Computed values

| formula | space group | case | theory | remark | calculated bandgap energy [eV] | experiment |
|---|---|---|---|---|---|---|
| Cs2BaPb2Te4 | C2/m | - | HSE06 | - | 1.4 | - |
| C18Br6 | Fdd2 | at 4.5 GPa | GW (G0W0 from PBEsol) | - | 1.9 | - |
| Co7Ga3 | No. 12 | - | HSE06 | - | 0.0 | - |
| ScBi3Ru2O9 | No. 12 | under an applied pressure of 5 GPa | HSE06 | - | 0.0 | - |
| YGaSnSi | No. 123 | - | r2SCAN+D3(BJ)-ATM | - | 0.0 | - |
| FeSbSe | P21/c | -1.2% biaxial strain in the (001) plane | HSE06 | doubtful: the step to a band edge, which was taken from another method's bands, may not hold here | 1.2 | - |
| BiSb3As4S4 | No. 8 | - | vdW-DF2 | - | 0.0 | - |
| NbRu | P4/nmm | - | HSE06 | - | 0.0 | - |
| LaSb2 | No. 129 | - | PBEsol+SOC | - | 0.0 | LaSb2 (Cmce): band gap = 0 eV (a metal, no gap) |
| Ag2CdSiS3Te | No. 8 | - | HSE03 | - | 1.4 | - |
| Ca2InGaN2 | No. 99 | - | SG4 | - | 0.0 | - |
| CH3Cl3Sn | No. 62 | under an applied pressure of 2 GPa | GLLB-SC | - | 5.9 | - |